Simulation summary

| crystal | space group | case | functional | result |
|---|---|---|---|---|
| Y2Sc4Sn3O2 | I4/mmm | (101) surface, 4.3 Å film | r2SCAN meta-GGA | vacuum work function 2.90 eV |
| RbCl2 | I4/mmm | neutral Rb interstitial, 30-atom cell | DD-RSH-CAM | total magnetic moment per cell 1 Bohr magnetons; maximum spin magnetic moment on a single atom 0.378 Bohr magnetons |
| Ag$_{2}$Mg$_{4}$Sr(001) surface | P4$_{2}$/mnm | 4.6 Å film | SCAN+rVV10 | theoretical energy gap 0.00 eV |
| AuFeLa$_{3}$(010) surface | C2/m | 7.7 Å film | HISS | theoretical energy gap 0.00 eV |